Simulation summary

With RPBE on r2SCAN geometries, we obtain for a substitutional Zr impurity at the Ta site (Zr_Ta) in Ta4N3 (I4/mmm) (vacancy-ordered rock-salt structure, lowest-energy inequivalent site) (remark: not checked against measurements) a solution energy (against bulk Zr and bulk Ta) of -1.29 eV.